Computed values

Compound	Space group	Theory	Result
Mn15Si26	#122	HSEsol	spin moment of manganese 2.71 Bohr magnetons
K3NaSn3Se8	#125	DFT-PBE	calculated minimum direct band gap 1.44 eV